Calculated properties

According to optB86b-vdW, Sn3SiC4 (space group P-43m) (-2.4% biaxial strain in the (001) plane) has a strain energy E<sub>s</sub> of 13.91 meV atom⁻¹ and an average in-plane stress (σ<sub>xx</sub> + σ<sub>yy</sub>)/2 (tensile > 0) of -6.500 GPa.